Task: estimate the PET-OMAD-S (machine-learned potential) result for a P-on-Te substitution (PTe) (site 2 of 3) in Sc5 Te8 (space group C2/m, monoclinic) (1 of 16 replaced).
Answer: substitutional energy 1.7 eV

Task: estimate the DFT (PBEsol) result for SrCaPI (space group R3m).
Answer: bulk modulus B0 34 GPa

Q: What does DFT (PBEsol) give for a (001)-oriented ordered BaSe0.5Te0.5 surface (space group Pmmn, orthorhombic) (t_film = 9.6 Å)?
A: The CBM depth below vacuum is 2.7 eV.

Q: What does rVV10 give for a Bi-on-Se substitution (BiSe) in ordered PdSe0.5S1.5 (space group P2_1, monoclinic) (1 of 4 replaced)?
A: The N(E) within ~0.4 eV of EF is 0.313 states/eV per atom.

Q: What does rVV10 give for Hf3 S4 Se2 (space group P31m, trigonal)?
A: The elastic stiffness c13 is 10.84 GPa, the elastic stiffness c33 is 41.76 GPa, the elastic stiffness c44 is 10.12 GPa and the Poisson's ratio (Hill) is 0.235.

Task: estimate the HSE06+D3 result for an atomically thin sheet of As1 Ge1 Se1 (space group C2/m, monoclinic) (2-layer-thick film).
Answer: calculated smallest direct gap 1.493 eV

Task: estimate the SevenNet-l3i5+D3(BJ) (machine-learned potential) result for Ba1 O6 Pb1 Sn1 Ti1 (space group Pmmm, orthorhombic).
Answer: Voigt–Reuss–Hill shear modulus 87.27 GPa, Young's modulus (Voigt–Reuss–Hill average) 221.4 GPa, highest phonon frequency at q = 0 for the cell used in the calculation 733.9 cm-1, Poisson's ratio (Hill) 0.268, polycrystalline P-wave velocity 6.043 km s⁻¹ and isotropic aggregate VS 3.400 km s⁻¹

Task: estimate the hybrid DFT (HSE06) result for the (001) surface of ZrTaN3 (space group Pnma) (12.0 Å film).
Answer: calculated electronic band gap 1.0 eV

Task: estimate the PET-OMat-S (machine-learned potential) result for Co2 Fe1 Ni2 Pt5 (space group P2/m, monoclinic).
Answer: cell volume per atom 13 Å3/atom

Q: What does r2SCAN+SOC give for a neutral In self-interstitial (In_{i}) in Hf4 In1 Te8 (space group R-3m, rhombohedral) (periodic cell with 26 atoms)?
A: The N(E) within ~0.4 eV of EF is 0.415 states/eV per atom.

Task: estimate the DFT (LDA) result for a (010)-oriented Ge3 Se2 Te1 surface (space group P2_1/m, monoclinic) (t_film = 6.1 Å).
Answer: calculated electronic band gap 0.3 eV

Q: What does DFT (r2SCAN) give for the (11-20) surface of Mg2YPd4Al (space group R-3m) (11.3 Å film)?
A: The surface energy is 1.2 J m-2.

Task: estimate the hybrid DFT (HSE06) result for neutral P on the As site (PAs) in Al2 As1 Ga2 P3 (space group Cmm2, orthorhombic) (32-site supercell, all Δμ = 0 relative to the elemental phases) (remark: doubtful: it includes the strain energy of another functional's geometry).
Answer: E_form -0.2 eV

Task: estimate the rev-vdW-DF2 result for ZrTeSe4 (space group P2/m) (remark: doubtful).
Answer: harmonic average of the effective mass of holes over crystal directions 0.247 mₑ

Task: estimate the DD-RSH-CAM result for PbBi2SnO6 (space group R-3).
Answer: calculated largest spacing between adjacent energy levels near the Fermi level 3.166 eV and calculated HOMO-LUMO energy gap ΔEHL 3.166 eV

Task: estimate the r2SCAN-L result for Nb1 Pt2 Zr5 (space group P-4m2, tetragonal).
Answer: N(E) within ~0.4 eV of EF 1.000 states/eV per atom

Task: estimate the hybrid DFT (HSE06) result for Ag1 Al12 Cu4 Ir1 Pt2 (space group Cm, monoclinic).
Answer: cell volume per atom 16 Å3/atom

Q: What does DFT (r2SCAN) give for an atomically thin sheet of Se10 Sn2 Ti2 Zr1?
A: The ionisation energy is 5.9 eV.

Q: What does DFT (PBEsol) give for Ag2 Al1 La8 (space group C2/m, monoclinic)?
A: The N(E) within ~0.4 eV of EF is 1.127 states/eV per atom.

Q: What does DFT (PBEsol) give for the (110) surface of Mg2LaPd (space group Cmcm) (11.9 Å film)?
A: The surface energy is 1.1 J m-2.

Task: estimate the hybrid DFT (HSE06) result for the (010) surface of Rb2Cu2HfTe4 (space group C2/m) (8.3 Å film) (remark: doubtful: it includes the strain energy of another functional's geometry).
Answer: surface energy 0.3 J m-2

Q: What does r2SCAN+D3(BJ) give for a neutral Si-on-Zn antisite in ZnSiN2 (space group R3m) (28-atom cell, from the pure elements)?
A: The E_form is -0.7 eV.

Task: estimate the hybrid DFT (HSE06) result for Ag1 In1 (space group P2_1/m, monoclinic).
Answer: N(E) within ~0.2 eV of EF 0.269 states/eV per atom and avg. Fermi velocity vF 11.90 10⁵ m/s

Q: What does hybrid DFT (HSE06) give for Ag2 As1 P1 Rb4 (space group Amm2, orthorhombic)?
A: The calculated electronic band gap is 1.7 eV.